{"compound": "monoclinic HfO2", "system": "Br(O) center, O sublattice position coordinated by 3 Hf atoms, mean separation 2.08 Å, total spin magnetization 1 μB (charge state +2), 0 μB (charge state +1)", "method": "HSE06", "remark": "it has rearranged away from the named sites; one charge is never the lowest (negative U); such values missed their lab check", "energy of the effective phonon mode at charge +2, 1D configuration coordinate for the +2/+1 transition [meV]": 22, "lattice relaxation energy in charge state +1, starting from the relaxed structure of charge state +2 [eV]": 1.44, "S (q = +1, from the q = +2 geometry)": 53, "energy of the effective phonon mode at charge +1, 1D configuration coordinate for the +2/+1 transition [meV]": 23, "PL band width W(0 K) for electron capture by the +2 state [eV]": 0.54}